Computed values

ωB97M-V/SMD//B3LYP-D4 with no outer waters predicts that [Fe(NH$_2$OH)(H$_2$O)$_5$]²⁺ in aqueous solution (octahedral, quintet, ligand bound by 1 O on N, protonated at amine N; ligand, in any protonation state: hydroxylamine) has a Wiberg bond order from Fe to the ligand's O on N of 0.28, a lowest Wiberg bond order from Fe to water of 0.14 and a highest Wiberg bond order from Fe to water of 0.15.
ωB97M-V/SMD//B3LYP-D4 with no outer waters predicts that [Fe(NH$_2$O)(H$_2$O)$_5$]²⁺ in aqueous solution (octahedral, sextet, ligand bound by 1 O on N; ligand, in any protonation state: hydroxylamine) (remark: a ligand is largely a radical, so the oxidation state is only formal) has a Wiberg bond order from Fe to the ligand's O on N of 0.19, a lowest Wiberg bond order from Fe to water of 0.16 and a highest Wiberg bond order from Fe to water of 0.17.